a-Al-B-Si-O (cation ratio Al:B:Si = 42:29:29) by r2SCAN+rVV10 (remark: a learned potential made the glass) => material density 2.439 g/cm3, Young's modulus (Y) 71.178 GPa, average cation coordination 3.842, mean bond length 1.645 Å, formation energy relative to the pure elements -2.913 eV atom⁻¹
a-Hf₂₉.₇Al₅.₆Zr₁.₉O₄₅.₉N₁₇ by r2SCAN+rVV10 (remark: a learned potential made the glass) => material density 8.924 g/cm3, Young's modulus (Y) 159.192 GPa, average cation coordination 5.907, mean bond length 2.094 Å, formation energy relative to the pure elements -3.070 eV atom⁻¹